Crystal; Space group; System; Method; Typical dNN(S–S) [angstrom]; Typical distance d(S–Ti) to the closest Ti atom [angstrom]; Typical distance d(S–Si) to the closest Si atom [angstrom]; Typical dNN(Ti–Ti) [angstrom]; Typical distance d(Ti–Si) to the closest Si atom [angstrom]; Typical dNN(Si–Si) [angstrom]
titanium disilicide (TiSi2); Fddd, No. 70; randomly placed S atoms on Si sites, concentration 4% on the silicon sublattice, 2.9 per 100 sites overall; GGA-PBEsol; 4.78; 2.46; 2.56; 3.16; 2.53; 2.50